Q: What does DFT (r2SCAN) give for cubic CaHo6Se8 (Fm-3m, No. 225)?
A: The ΔE_f is -2.12 eV atom⁻¹.

Q: What does DFT (r2SCAN) give for cubic Sc4AsSe3 (Pm-3m, No. 221)?
A: The ΔE_f is -1.78 eV atom⁻¹.

Task: estimate the DFT (r2SCAN) result for Zr3TiN4 (P-3m1).
Answer: ΔE_f -1.91 eV atom⁻¹

Q: What does DFT (r2SCAN) give for rhombohedral Ge5Te6 (R-3, No. 148)?
A: The ΔE_f is -0.01 eV atom⁻¹.